Calculated properties

With PBEsol, we obtain for trigonal C6 Mo1 Ta2 V3 (P3m1) a formation energy from the elements of -0.5 eV/atom.